DFT results

When Co4 Fe5 Ni1 (P4/mmm) is calculated with GGA-PBE, the spin polarisation near the Fermi level is -67.71 % and the max. atomic spin moment ms is 2.803 μ_B.
When Fe1 Nb1 O6 Sn2 (P4/mmm) is calculated with GGA-PBEsol (remark: doubtful), the spin polarisation near the Fermi level is -61.33 %.
When magnetite (Fe3O4) (+0.8% biaxial strain in the (001) plane) is calculated with GGA-PBEsol (remark: doubtful: the average over energy may be far from the value at the Fermi level itself, and can even change the other way), the spin polarisation near the Fermi level is -74.76 %.
We ran GGA-PBEsol on O6 Ru1 Sr2 Ti1 (P4/mmm) (remark: doubtful) and found that its spin polarisation near the Fermi level is 3.62 %.
When CsCl-type CoAl (on the lattice of CoFe) is calculated with r²SCAN (remark: doubtful), the spin polarisation near the Fermi level is 62.77 %.
We ran optB88-vdW on N3 V1 W2 (P-6) (on the lattice of Ta2VN3) (remark: doubtful) and found that its spin polarisation near the Fermi level is 36.11 % and its max. atomic spin moment ms is 0.686 μ_B.
When a sheet of VSe2 (+1.5% biaxial strain in its plane) is calculated with r²SCAN (remark: not the ground state), the spin polarisation near the Fermi level is 82.35 % and the max. atomic spin moment ms is 1.364 μ_B.
When Sb1 Sm1 Te1 (P4/nmm) (on the lattice of LaSbTe) is calculated with GGA-PBE, the spin polarisation near the Fermi level is 79.14 % and the max. atomic spin moment ms is 5.343 μ_B.
We ran GGA-PBEsol on Fe2Pt3Ni3 (Pmm2) (+2.4% biaxial strain in the (001) plane, other dimensions held) and found that its spin polarisation near the Fermi level is -54.81 %, its max. atomic spin moment ms is 3.143 μ_B, its E(ε) − E(0) is 20.49 meV/atom and its average in-plane normal stress (+ tensile, − compressive) is 11.20 GPa.
We ran GGA-PBEsol on Cd1 Cu1 O2 (P3m1) (+1.6% uniaxial strain along [0001]) and found that its spin polarisation near the Fermi level is -29.88 %, its E(ε) − E(0) is 1.168 meV/atom and its σ_uniaxial (tensile > 0) is 1.643 GPa.
We ran GGA-PBE on Co1 Ru1 Ta1 Ti1 (P4mm) (+3% biaxial strain in the (110) plane) and found that its spin polarisation near the Fermi level is 25.15 % and its average in-plane normal stress (+ tensile, − compressive) is 8.273 GPa.
We ran AM05 on O6 Ru1 Sr2 Zr1 (P4/mmm) (remark: not the ground state) and found that its spin polarisation near the Fermi level is 12.21 %.